compound & case & method & remark & result \\
\hline
oxygen vacancy with 2 incorporated hydrogen atoms near the interface of amorphous HfO2 on amorphous InGa3Zn2O8 & z = 1.4 Å into amorphous InGa3Zn2O8, with z = 0 at interface 1 & TASK & one site in one model; one charge is only metastable; the glass itself may hold the carrier; the passivant doesn't stay bonded at the defect; includes a wider rearrangement of the stack; the same calculation in HSE06 missed its lab check & thermodynamic charge-state transition energy (+3/+2) measured from the valence band top of amorphous InGa3Zn2O8 -0.50 eV \\
V_O near the a-Al2O3/a-InGa3Zn2O8 interface & z = 1.2 Å into amorphous Al2O3, with z = 0 at interface 1 & HISS & one site in one model; a nearby site is lower; a lower state of another sort isn't counted; includes a wider rearrangement of the stack; a lower structure may be missing; the same calculation in HSE06 missed its lab check & thermodynamic charge-state transition energy (+2/0) measured from the valence band top of amorphous InGa3Zn2O8 3.73 eV \\